Calculated properties

When pseudomorphic Rh/c-TaN(100) with a clean substrate surface (3-layer film) is calculated with r2SCAN+rVV10 (remark: includes a change of the substrate itself; a form with a torn or sheared substrate is lower; a soft, vacancy-free slab, unlike the real crystal; the slab's layers can slide, which moves energies by 0.2 eV), the Φ is 4.38 eV, the minimum interatomic distance between the first monolayer and substrate N is 2.08 angstrom, the Bader charge per atom in the first layer is -0.31 e, the magnitude of the Hirshfeld spin population N↑ − N↓ per atom in the top layer is 0.71 Bohr magnetons and the top-layer ε_d relative to E_F is -1.94 eV. We ran optB88-vdW//r2SCAN+rVV10 on the reaction N-H* + MoO2Br2 → N-MoO2Br* + HBr at a full inhibitor layer of acetylacetone (enol) (bound by Hacac + NH2* → C5H7O2* + NH3; 3.4 per nm²), less one molecule per cell, on amorphous Si3N4 with 4.3 NH2 and 4.3 NH per nm² (1.16 nm² cell) (remark: not checked against measurements; from a constrained structure, not a true saddle; its edge-sharing tetrahedra may be unusually reactive; one patch of a glass that a learned potential made; the products lie above the transition state; the slab has a lower form) and found that its energy of the transition state with respect to the separated reactants is 0.13 eV and its E_TS(inhibited) − E_TS(uninhibited), each at its best site is 1.03 eV. When Pd_S in free-standing monolayer 2H-MoS2 is calculated with hybrid DFT (HSE06) (remark: such sites, shapes and spins missed their lab check), the N_↑ − N_↓ (q = 0) is 0.0 Bohr magnetons, the Pd–Mo bond length to the nearest neighbor (q = 0) is 2.66 angstrom, the Bader charge of the Pd atom in charge state 0 is -0.17 e, the N_↑ − N_↓ (q = -1) is 1 Bohr magnetons, the Pd–Mo bond length to the nearest neighbor (q = -1) is 2.64 angstrom and the Bader charge of the Pd atom in charge state -1 is -0.20 e. When a Br atom (bonded to 3 Ru of the surface) of reacted Br2 (split into 2 × Br (on Ru)) on H_fcc/Ru(0001) at θ_H = 1 (adsorbed at a surface density of 0.99 × 10¹⁴ per cm²) is calculated with r2SCAN ΔSCF on r2SCAN+rVV10 geometries (remark: not checked against measurements; other products may be lower), the Br 3d5/2 core-electron binding energy shift (ΔCEBE) from Br-bound Br in Br2 vapor, vacuum-referenced by adding the adsorbate-free surface's work function is -3.49 eV, the initial-state Br 3d5/2 CLS vs Br bonded to Br in Br2(g), with the adsorbate-free surface work function Φ added is 0.02 eV and the ΔBE_final-state(Br 3d5/2) relative to Br bonded to Br in Br2(g) after adding Φ of the adsorbate-free surface is -3.51 eV. We ran r2SCAN+rVV10 on a single Ru adatom on one layer of pseudomorphic Ni on Co(0001) (remark: this method missed its lab check on metal adatoms; the added element's arrangement is assumed) and found that its E_ads (vs. isolated atom, negative = bound) is -4.395 eV. When an O atom (bonded to 1 In, 1 Ga and 2 Zn; 3.61 Å from the defect) at an O vacancy holding one H (charge +1; as H on metal; the missing O was bonded to 1 In, 1 Ga and 2 Zn; nearest metals Zn at 1.7 Å, Zn at 1.8 Å, Ga at 2.1 Å, In at 3.0 Å and Zn at 3.2 Å) in amorphous InGaZnO4 cooled from the melt at 3 K/ps is calculated with LAK on r2SCAN geometries (remark: such values missed their lab check; a learned potential made the glass; includes a lasting rearrangement of the glass), the NQCC C_Q for ¹⁷O is -3.96 MHz. We ran PBEsol on HSE06 geometries on Zn on Si's site in diamond cubic Si [Fd-3m] (charge 0, spin 1, about C3v symmetry, nucleus: Si with 3 Si at 2.33 to 2.35 Å and 1 Zn at 2.45 Å, 2.45 Å from the atom with the most spin, mean of 3 alike) (remark: the ground state is unsure; sensitive to the k-mesh) and found that its net spin within the atom's Voronoi cell is 0.161 electrons. We ran PBE0-D3(BJ)//ωB97X-D3(BJ) on the reaction SbClBr(g) → SbBr(g) + Cl(g) (remark: not checked against measurements) and found that its bond dissociation energy (BDE) at 0 K is 3.22 eV. When the loss of one H atom from adsorbed CH2CHCH2 to the Ir(111) surface, leaving CH2CHCH* and H* is calculated with RPBE//rev-vdW-DF2, the activation energy (E_a) relative to the adsorbed reactant state is 0.57 eV. When the gas-phase DEA reaction RhCl(OH) + e⁻ → Rh(OH) + Cl⁻ is calculated with PBE0-D3(BJ)//ωB97X-D3(BJ) (remark: not checked against measurements), the thermochemical onset at 0 K is 0.06 eV. When polar orthorhombic (Pca21) Hf0.5Zr0.5O2 with Al on 12.5% of the cation sites and F on 6.25% of the anion sites (stress-free, one quasi-random Hf14Zr14Al4O60F4 cell, single domain, axis 1 the long one and 3 along the polarization as counted from fluorite) is calculated with r2SCAN+rVV10 (remark: not checked against measurements; a more distorted form of the stress-free polar phase is lower; uncertain, as one strain is very soft), the d33 piezoelectric coefficient is -2.4 pm/V, the d31 piezoelectric coefficient is -8.0 pm/V, the d32 piezoelectric coefficient is -1.4 pm/V, the d15 piezoelectric coefficient is -11.2 pm/V and the d24 piezoelectric coefficient is 7.5 pm/V. We ran HISS on a single N-for-O substitution in an amorphous oxide with cation composition In:Ga:Zn = 2:1:3 (fourfold oxygen site, In–O bonds of 2.19, 2.22, 2.23 and 2.25 Å before substitution, ε_F at the CBM, ½N2 and ½O2 as references) (remark: a learned potential made the glass; not checked against measurements, and a related check on crystals missed; one site in one model) and found that its charged-state formation energy (q = +1) is 6.20 eV and its charged-state formation energy (q = -1) is 3.88 eV. When the aqueous cleavage of the Si-O bond of Si(OH)F2-OSi(OH)3 (a cluster model of SiO2) by water (3 further explicit waters, in pure water, associative path) is calculated with ωB97M-V/C-PCM//B3LYP-D4 (remark: this method missed its lab check), the free energy of the pre-reaction complex with respect to the isolated reactants at 25 °C is -3.2 kJ/mol, the free energy of the Si–O bond-forming transition state TS1 relative to the isolated reactants at 25 °C is 26.8 kJ/mol, the relative Gibbs energy of intermediate 1 (adduct, 25 °C, separated reactants = 0) is 23.0 kJ/mol, the ΔG of TS2 vs. separated reactants (H transfer, 25 °C) is 31.4 kJ/mol, the second-intermediate free energy referenced to the free reactants (adduct, 25 °C) is 36.1 kJ/mol and the relative Gibbs energy of the third transition state (hydrogen transfer, 25 °C, separated reactants = 0) is 39.6 kJ/mol. We ran r2SCAN-D4//ωB97X-D3(BJ) on gaseous SnH3(SiMe3) (name: trihydrido(trimethylsilyl)tin) (remark: not checked against measurements; the ion is at best metastable) and found that its adiabatic electron affinity (AEA) is -0.22 eV and its anion vertical detachment energy is 0.92 eV. When gaseous WSCl3 (name: trichlorosulfidotungsten) is calculated with B2GP-PLYP-D3(BJ)//ωB97X-D3(BJ) (remark: not checked against measurements), the first vertical ionization energy is 7.69 eV, the AIE is 7.46 eV, the vertical electron affinity (VEA) is 2.01 eV, the adiabatic electron affinity (AEA) is 2.31 eV and the anion vertical detachment energy is 2.52 eV. We ran transition-state theory on r2SCAN on r2SCAN+rVV10 geometries on one CO molecule in non-crystalline SiO2 with 1 mol of OH per 6 mol of Si (simulation cell Si36O75H6) (remark: not checked against measurements; the glass is a bond-switching model; uncertain by an order of magnitude or more; a real film may be far more permeable; in some cells one of the path's saddles is unconfirmed, so the barrier may be too low, or what the saddle joins is unconfirmed, or the top is approximate, as no saddle converged) and found that its base-10 logarithm of the dilute-gas permeability P in mol/(m s Pa) at 25 °C, median across 5 cells is -30.3, its base-10 logarithm of the dilute-gas permeability P in mol/(m s Pa) at 200 °C, median across 5 cells is -24.6 and its base-10 logarithm of the dilute-gas permeability P in mol/(m s Pa) at 400 °C, median across 5 cells is -21.6. We ran HSE06 on r2SCAN geometries on an In atom (bonded to 5 O; to 6 O without the defect; 2.65 Å from the defect) at an O vacancy (charge +2; the missing O was bonded to 3 In and 1 Ga; nearest metals Ga at 2.1 Å, In at 2.4 Å, In at 2.6 Å, Ga at 3.2 Å and In at 3.3 Å) in amorphous In-Ga mixed oxide with a molar In-to-Ga ratio of 2:1 (remark: such values missed their lab check, which had only other elements; a learned potential made the glass; the sign means little, as η is near 1) and found that its ¹¹⁵In quadrupolar coupling constant C_Q is -200 MHz. When the reaction Ru(tmm)(CO)3 → Ru(tmm)(CO)2* + CO* (Ru(tmm)(CO)3 = tricarbonyl(trimethylenemethane)ruthenium) at a full inhibitor layer of ethanol (bound by EtOH → C2H5O* + ½ H2; 6.7 per nm²) on clean TiN(100) surface (A = 1.78 nm² per cell) is calculated with r2SCAN+rVV10 (remark: not checked against measurements), the energy of the transition state with respect to the separated reactants is 1.98 eV, the E_TS(inhibited) − E_TS(uninhibited), each at its best site is 2.75 eV and the E(adsorbed products) − E(separated reactants) is 0.85 eV. When a C atom (bonded to 3 H and Ga; one of 2 alike) of intact adsorbed GaMe3 on non-crystalline Al2O3 carrying 7.2 fluorine atoms per nm² of surface (adsorbed at a surface density of 0.90 × 10¹⁴ per cm²) is calculated with r2SCAN ΔSCF on r2SCAN+rVV10 geometries (remark: its lab check passed, but had no case like this; one small patch, and a learned potential made the glass; the surface is metastable, as it has a lower form; at best metastable, as a reacted form is lower; a bond of the surface opens), the E_B(C 1s) (adsorbate-free surface E_vac = 0, calibrated to one experimental line) is 289.94 eV. When FeB-type TiSi [Pnma] (r2SCAN structure, axes b < c < a) is calculated with HSE06 + Boltzmann transport with a constant mean free path (remark: the same calculation in r2SCAN missed its lab check), the apparent charge-carrier density from the modulus of the mean Hall constant at 295 K is 0.505 ×10²² cm⁻³ and the μ_Hall/ℓ (T = 295 K, MFP ℓ in nm) is 3.56 cm²/Vs. When the formation of [NiF4(H2O)2]²⁻ from [NiF3(H2O)3]⁻ and F⁻ with loss of H2O in aqueous solution is calculated with ωB97M-V/C-PCM//B3LYP-D4 with no outer waters (remark: the same calculation in ωB97M-V/SMD missed its lab check; a species may have a lower form), the log stability constant (log₁₀ K) at 25 °C is 5.3. When chain-C6 adsorbed on Al/Ir-terminated IrAl(110) (chain-C6: a chain of bare carbon atoms) is calculated with rev-vdW-DF2, the net adsorbate charge (Bader partitioning of the electron density) is -1.57 e, the work function shift on adsorption at 1 adsorbate per 1.02 nm² is 0.01 eV and the highest unscaled harmonic adsorbate frequency ω_max is 1920 cm^-1. When Pt [Fm-3m] (in shear on (111) along [1-10], other stresses relaxed) is calculated with DFT (PBEsol) (remark: the same calculation in r2SCAN missed its lab check; sensitive to the electronic smearing), the theoretical shear strength at the first true-stress peak is 2.06 GPa. When the combined attack of HF and H3O⁺ on a B(OH)2-NHSiH3 cluster representing SiBN with B–N bond rupture in aqueous medium (with 3 extra water molecules treated explicitly, 1 mol L⁻¹ preassembled etchant, via an associative pathway) is calculated with ωB97M-V/SMD//B3LYP-D4 (remark: this method missed its lab check), the Gibbs energy of activation at 25 °C taken as the largest increase from the reactants or any preceding minimum is 33.6 kJ/mol and the per-bond log10 TST rate (rate in s⁻¹) for 1 M preassociated etchant at T = 25 °C is 6.9. We ran DFT (r2SCAN) on an O atom (neighbours Zn at 1.98 Å (which has 4 O), In at 2.14 Å (5 O), In at 2.20 Å (5 O), In at 2.27 Å (6 O); 2.69 Å from the defect) at an O vacancy holding one H (charge +1; as H on metal; the missing O was bonded to 3 In and 1 Ga; nearest metals Ga at 1.8 Å, In at 2.2 Å, In at 2.3 Å, In at 2.3 Å and In at 3.4 Å) in In-Ga-Zn oxide (amorphous, 5:1:3 metal atomic ratio) (remark: not checked against measurements; a learned potential made the glass; without the cell's charged background, about 0.2 eV higher per unit of positive charge; with the core hole its sign may differ) and found that its O 1s binding energy shift in the initial-state approximation, relative to the O mean in the pristine film is 0.24 eV and its initial-state oxygen 1s core-electron binding energy minus that of the same atom without the defect is 0.40 eV. We ran PBE0-D3(BJ)//ωB97X-D3(BJ) on the gas-phase ion-pair formation e⁻ + Si(nPr)F3 → SiF3⁻ + nPr⁺ (rearranged) + e⁻ (remark: not checked against measurements) and found that its thermochemical onset at 0 K is 8.95 eV. When wurtzite GaN co-doped with Li (2.08% of cation sites) and Si (4.17% of cation sites) (zero external stress, random alloy modelled by one Ga45Si2LiN48 SQS) is calculated with DFT (PBEsol) (remark: not checked against measurements), the piezoelectrically stiffened longitudinal sound velocity along the c axis is 8.00 km/s. When the gas-phase unimolecular decomposition of the Ti(O)H cation to TiO + H⁺ is calculated with ωB97M-V//ωB97X-D3(BJ) (remark: not checked against measurements), the ΔE_diss(0 K) is 8.36 eV. When an O atom (neighbours Ga at 1.80 Å (which has 4 O), Zn at 1.97 Å (4 O), In at 2.30 Å (6 O); 2.45 Å from the defect) at interstitial H (charge -1; as H on metal; nearest metals In at 1.8 Å, Ga at 2.4 Å, Zn at 2.6 Å, Zn at 2.7 Å and Ga at 3.3 Å) in In-Ga-Zn oxide (amorphous, 1:1:4 metal atomic ratio) is calculated with r2SCAN ΔSCF (remark: not checked against measurements; a learned potential made the glass; usually not the lowest form at this charge; without the cell's charged background, about 0.2 eV higher per unit of positive charge), the ΔBE(O 1s) relative to the O mean in the defect-free film is -0.31 eV. When gaseous HfBr2 (name: hafnium dibromide) is calculated with ωB97X-D3(BJ), the distance from the hafnium centre to a ligand bromine atom is 2.464 angstrom and the angle between two Hf–Br bonds is 180 degrees. When a surface Al atom (bonded to 4 N; 2.6 Å below the surface's top heavy atom; one of 6 alike) of AlN(10-10), with one OH on each top Al and one H on each top N is calculated with HSE06 ΔSCF on r2SCAN+rVV10 geometries (remark: its lab check passed, but had no case like this; the surface is metastable, as it has a lower form), the Al 2p3/2 binding energy shift relative to the substrate peak is 0.19 eV. We ran PBE0-D3(BJ)//ωB97X-D3(BJ) on the reactant complex of the gas-phase reaction Hf(MeCp)2(CH3)2 + HOSiH2OSiH2OH → Hf(OSiH2OSiH2OH)(MeCp)(CH3)2 + MeCpH (singlet; path: direct proton transfer from the second OH; second reactant: a molecular model of a pair of neighbouring silanols; surface modeled: silica; MeCpH: 1-methylcyclopentadiene) (remark: not checked against measurements) and found that its relative enthalpy ΔH at 298 K (isolated reactants taken as zero) is -34.1 kJ/mol.